formula; space group; method; absorption cross section per particle volume (C_abs/V) for a small sphere immersed in water, 400 to 700 nm [μm²/μm³]; absorption cross section per particle volume (C_abs/V) for a small sphere immersed in water, 700 to 1350 nm [μm²/μm³]
Al8Ir4V3; Pm-3m; DFT-r2SCAN; 21; 6.8
In4Cu3Ca8N5; Immm; DFT-r2SCAN; 15; 3.1
PdSbSe; P213; DFT-r2SCAN; 13; 6.1
Zr2Pd2Ag; P4/mbm; DFT-r2SCAN; 16; 6.7
TlCePdSe3; P21/m; r²SCAN+rVV10; 11; 4.7
Ru4CaAs12; Im-3; DFT-r2SCAN; 5.4; 3.9
AlGa5Ti4; P4/m; DFT-r2SCAN; 13; 5.1
Zn2Cu3Zr; P6_3/mmc; DFT-r2SCAN; 19; 4.5